DFT results

Within HSE06 ΔSCF, an As atom (bonded to 1 Si at 2.41 Å, 1 Ga at 2.61 Å and 2 In at 2.67 to 2.73 Å; bonded to the added Si; 1.9 Å into the In0.5Ga0.5As from the interface) at a Ga dangling bond (backed by two As and one O) with Si in place of the Ga (charge +2; 0.9 Å into the In0.5Ga0.5As from the interface) in a stack of Al2O3 on In0.5Ga0.5As(001) with cation termination (remark: atoms' shifts narrowly missed their lab check; one small model of the interface; the alloy is an ordered stand-in; includes a wider rearrangement of the stack; the defect has rebonded away from its first site) is found to have an As 3d core-level shift relative to the mean binding energy inside defect-free In0.5Ga0.5As of 1.21 eV.